Simulation summary

formula  case  functional  remark  initial-state N 1s binding energy shift due to the defect, for a single atom 3.2 Å from the defect centre [eV]  initial-state N 1s binding energy shift due to the defect, for a single atom 3.3 Å from the defect centre [eV]
Si3N4/GaN structure with polar interfaces  N dangling bond (backed by two Si and one Ga) (charge +1; 1.4 Å into the amorphous Si3N4 from the interface at the Ga face (0001) of GaN; nearest its centre are N at 0.0 Å, N at 1.5 Å and Si at 1.9 Å) in a stack  PBEsol on HSE06 geometries  atoms' shifts narrowly missed their lab check; one small model of the interface  0.40  0.38